- PtSnTiS$_{6}$ (space group P3m1): LAK hole mass (harmonic mean over directions) 1.471 m_e
- C$_{4}$H$_{10}$N$_{2}$O$_{4}$ (space group P2$_{1}$2$_{1}$2$_{1}$), -1% isotropic strain within the (001) plane: rVV10 hole mass (harmonic mean over directions) 4.723 m_e, energy relative to the unstrained cell 0.237 meV/atom, mean in-plane stress, positive in tension -0.476 GPa
- Mg$_{2}$K$_{3}$F$_{7}$ (space group I4/mmm): r2SCAN hole mass (harmonic mean over directions) 3.521 m_e, median energy of the optical transitions 19.09 eV
- AlGaS2 (space group Cm), on the lattice of AlGaSe2: vdW-DF2 hole mass (harmonic mean over directions) 0.831 m_e
- Li$_{6}$PO$_{5}$I (space group F-43m), +3% isotropic strain within the (001) plane: PBEsol hole mass (harmonic mean over directions) 2.710 m_e, energy relative to the unstrained cell 6.831 meV/atom, mean in-plane stress, positive in tension 3.138 GPa
- Sr$_{4}$GeS$_{5}$ (space group I4/m): r2SCAN (remark: doubtful) hole mass (harmonic mean over directions) 0.550 m_e
- CH$_{6}$N$_{4}$O$_{4}$ (space group P2$_{1}$/c), at a pressure of 6 GPa: r²SCAN+D4 (remark: doubtful) hole mass (harmonic mean over directions) 2.103 m_e
- γ-TeO$_{2}$ (space group P2$_{1}$2$_{1}$2$_{1}$), -2% uniaxial strain parallel to [001]: rVV10 (remark: doubtful: it relaxed to a cell whose proportions differ from the given one's by over 8%) hole mass (harmonic mean over directions) 2.116 m_e, energy relative to the unstrained cell 0.781 meV/atom, uniaxial stress, positive in tension -0.845 GPa
- Ca2BiNbO6 (space group C2/m): PBEsol hole mass (harmonic mean over directions) 0.527 m_e, shear modulus (Hill average) 54.94 GPa, Young's modulus (Hill average) 145.7 GPa, Poisson's ratio (Hill average) 0.326, longitudinal speed of sound in a polycrystal 6.074 km/s
- SnPb$_{3}$MgTe$_{5}$ (space group R-3m), R3m chemical order, 14% hetero-pairs: r2SCAN hole mass (harmonic mean over directions) 0.209 m_e, energy relative to the R3m order with 29% unlike pairs 4.693 meV/atom
- TaZrScO$_{6}$ (space group P4$_{2}$nm), sheared by +0.75% between the [001] and [110] axes: mBEEF hole mass (harmonic mean over directions) 2.145 m_e
- CaN6 (space group Fddd): SCAN (remark: doubtful) hole mass (harmonic mean over directions) 4.140 m_e